DFT results

| Compound | Case | Method | Remark | ²⁷Al Fermi contact coupling A_iso [MHz] | ²⁷Al anisotropic hyperfine constant b (A∥ = a + 2b) [MHz] |
|---|---|---|---|---|---|
| α-aluminum(III) oxide | Cu interstitial defect (Cuᵢ), charge +2, spin 1/2, about Ci symmetry, nucleus: Al with 6 O at 1.81 to 1.99 Å and 1 Cu at 2.25 Å, 2.25 Å from the atom with the most spin, mean of 2 alike | DFT-HSE06 | the isotropic part lacks core polarization | -5.75 | 0.92 |